Computed values

1. CsCl-type RuSc, -1.5% uniaxial deformation along [110]: PBEsol crystallographic density Dx 7.654 g/cc, avg. NN distance rNN 2.720 Å, minimum first-shell distance around Ru 2.720 Å, distance from ruthenium to the furthest atom in its first coordination sphere 2.760 Å, average strain perpendicular to the loading direction 0.529 %; vs experiment: unstrained RuSc (B2, Pm-3m): density = 7.4 g/cm³
2. CoNi₂Pd [#65]: PBE crystallographic density Dx 9.654 g/cc, avg. NN distance rNN 2.577 Å, a 5.159 Å, unit cell dimension b 7.251 Å, c-axis length 2.600 Å, Pd-site bond length averaged over the 12 nearest neighbours 2.581 Å
3. PdRu₃ [#221]: PBEsol crystallographic density Dx 12.52 g/cc, avg. NN distance rNN 2.678 Å, a 3.787 Å, Pd-site bond length averaged over the 12 nearest neighbours 2.678 Å
4. TiW [Pm-3m], -0.5% biaxial strain in the (001) plane: PBEsol crystallographic density Dx 12.46 g/cc, avg. NN distance rNN 2.717 Å, minimum first-shell distance around W 2.717 Å, distance from tungsten to the furthest atom in its first coordination sphere 2.717 Å, lattice strain perpendicular to the (001) planes 0.690 %